DFT results

## tetragonal Sr2Ag2NiO2Se2 (I4/mmm, No. 139), neutral point defect V_Ag, supercell of 36 atoms
HSE12s results
remark: doubtful: the run may have ended in a false, metastable or unconverged electronic or spin state
net spin moment of the cell: 2.06 μB
largest spin moment on one atom: 1.744 μB

## tetragonal K5CoSeO2 (P4/mmm, No. 123), point defect Sb_Se, 1 out of 4
DFT-PBEsol results
net spin moment of the cell: 9 μB
largest spin moment on one atom: 1.780 μB

## Mg3Cd3Zn2S8 (P-4), neutral Zn vacancy (site 1 of 2), 32-atom cell
DFT-r2SCAN results
net spin moment of the cell: 2 μB
largest spin moment on one atom: 0.346 μB

## GaAl3As4 (P3m1), neutral As vacancy (site 4 of 8), 64-atom cell
DFT-r2SCAN results
remark: doubtful
net spin moment of the cell: 1 μB

## rhombohedral MgTe (R3m, No. 160), point defect Bi_Te (site 1 of 3), 1 out of 21
DFT-PBEsol results
net spin moment of the cell: 1 μB
largest spin moment on one atom: 0.283 μB

## hexagonal GeO2, point defect Ir_Ge, 1 out of 9
DFT-r2SCAN results
net spin moment of the cell: 1 μB
largest spin moment on one atom: 0.469 μB

## rhombohedral Ca2Rh3AgO8 (R3m, No. 160), neutral point defect V_Ca (6-fold site), supercell of 56 atoms
TM results
remark: doubtful: the moment doesn't fit the electron count, so bands are partly filled on this k-mesh
net spin moment of the cell: 1.587 μB
largest spin moment on one atom: 0.197 μB

## orthorhombic Ta2O5 (Cmmm, No. 65), point defect Y_Ta, 1 out of 8
DFT-PBEsol results
remark: doubtful: the moment doesn't fit the electron count, so bands are partly filled on this k-mesh
net spin moment of the cell: 0.945 μB
largest spin moment on one atom: 0.181 μB

## ZrS3 (P21/m), Ga substituting for Zr, 1 in 8
r²SCAN+rVV10 results
net spin moment of the cell: 1 μB
largest spin moment on one atom: 0.140 μB

## triclinic SrBiAsO5 (P-1, No. 2), neutral point defect V_Sr, supercell of 32 atoms
BEEF-vdW results
remark: doubtful
net spin moment of the cell: 0.128 μB
largest spin moment on one atom: 0.019 μB

## rhombohedral Ba2LaTaO6 (R-3, No. 148), point defect N_O, 1 out of 18
DFT-PBEsol results
net spin moment of the cell: 1 μB
largest spin moment on one atom: 0.614 μB

## orthorhombic Hf2WIrO8 (Cmmm, No. 65), neutral point defect W_Hf, supercell of 24 atoms
r²SCAN+D3(BJ) results
net spin moment of the cell: 2 μB
largest spin moment on one atom: 0.904 μB

## monoclinic Ge2N2O (Cm, No. 8), point defect Cd_Ge, 1 out of 12
DFT-PBEsol results
net spin moment of the cell: 2 μB
largest spin moment on one atom: 0.410 μB

## hexagonal AgAlO2 (P63/mmc, No. 194), point defect Ru_Al, 1 out of 8
BEEF-vdW results
net spin moment of the cell: 1.001 μB
largest spin moment on one atom: 0.840 μB

## tetragonal Li2MgCdBi2 (P-4m2, No. 115), point defect Ag_Mg, 1 out of 4
DFT-r2SCAN results
remark: doubtful
net spin moment of the cell: 0.406 μB
largest spin moment on one atom: 0.040 μB

## rhombohedral Ba3NiO4 (R-3c, No. 167), point defect Cd_Ni, 1 out of 4
BEEF-vdW results
net spin moment of the cell: 6 μB
largest spin moment on one atom: 1.273 μB

## GaB4As5 (Cm), Zn substituting for Ga, 1 in 5
mBJ results
remark: doubtful: the moment doesn't fit the electron count, so bands are partly filled on this k-mesh
net spin moment of the cell: 0.667 μB
largest spin moment on one atom: 0.108 μB

## YInO3 (P63cm), V substituting for In, 1 in 6
DFT-PBEsol results
remark: doubtful: the moment doesn't fit the electron count, so bands are partly filled on this k-mesh
net spin moment of the cell: 1.875 μB
largest spin moment on one atom: 1.350 μB

## Ga2Te5 (I4/m), Mn substituting for Te (4-fold site), 1 in 20
DFT (LDA) results
net spin moment of the cell: 5 μB
largest spin moment on one atom: 4.787 μB

## SrHgO2 (R-3m), neutral Sr vacancy, 28-atom cell
PBEsol+D3(BJ) results
net spin moment of the cell: 2 μB
largest spin moment on one atom: 0.197 μB

## SiS2 (P21/c), I substituting for S (site 2 of 2), 1 in 24
rVV10 results
net spin moment of the cell: 1 μB
largest spin moment on one atom: 0.231 μB

## scheelite-type ScVO4 (I41/a, No. 88), point defect Pd_V, 1 out of 4
DFT-r2SCAN results
net spin moment of the cell: 1 μB
largest spin moment on one atom: 0.281 μB

## trigonal Mg3Zn5S5Se3 (P3m1, No. 156), point defect As_Se (site 3 of 3), 1 out of 12
r²SCAN+D3(BJ)-ATM results
remark: doubtful: the moment doesn't fit the electron count, so bands are partly filled on this k-mesh
net spin moment of the cell: 0.557 μB
largest spin moment on one atom: 0.158 μB

## zircon GdVO4, point defect Ti_Gd, 1 out of 6
mTASK results
net spin moment of the cell: 36 μB
largest spin moment on one atom: 6.772 μB